Simulation summary

Compound; Symmetry; Method; Calculated band-gap energy [eV]
tetragonal Y3Si6N11; #100; DFT-HSE06; 4.31